- NdAuCd [P63/mmc]: MACE-MPA-0 (machine-learned potential) formation energy -0.59 eV/atom
- ordered Ga1.5Al0.5O3 [R32], R32 configuration, 50% heteroatomic pairs: MACE-MPA-0 (machine-learned potential) formation energy -2.27 eV/atom
- Ge2SSe [Amm2]: rVV10 formation energy -0.30 eV/atom
- ordered VGe0.5Sn0.5 [P3m1]: GGA-PBE formation energy 0.39 eV/atom
- Ca2Ge [P63/mmc]: LAK (remark: doubtful: it includes the strain energy of another functional's geometry) formation energy -0.53 eV/atom
- titanium nitride (TiN) [P63/mmc]: LDA formation energy -2.32 eV/atom; vs observed: TiN (face-centred cubic, Fm-3m): formation enthalpy -80.5 kcal/mol
- ordered In0.5Ga0.5S0.375Se0.625 [P3m1]: PBE+D3(BJ) formation energy -0.55 eV/atom
- Ge3N4 [P31c]: MACE-MPA-0 (machine-learned potential) formation energy -0.11 eV/atom; vs observed: Ge3N4 (phase not stated): formation enthalpy -65.3 kJ/mol (298 K)
- ordered Cd0.5Mg0.5S [P-6m2]: rev-vdW-DF2 formation energy -0.87 eV/atom
- ordered Ba0.5Sr0.5Zr0.5Ti0.5O3 [Pmm2]: SevenNet-l3i5 (machine-learned potential) formation energy -3.16 eV/atom
- GaBNAs [R3m]: PET-OMat-S (machine-learned potential) formation energy -0.27 eV/atom
- AuAg2Sn [Amm2]: GGA-PBEsol (remark: doubtful: it includes the strain energy of another functional's geometry) formation energy -0.05 eV/atom
- AuInSn2 [P-3m1]: GGA-PBE (remark: doubtful: it includes the strain energy of another functional's geometry) formation energy -0.07 eV/atom
- HfNbCN [P3m1]: PW91 formation energy -1.21 eV/atom
- A15 vanadium-gallium: GGA-PBE formation energy -0.17 eV/atom
- LiZn [Pm-3m]: LDA formation energy -0.15 eV/atom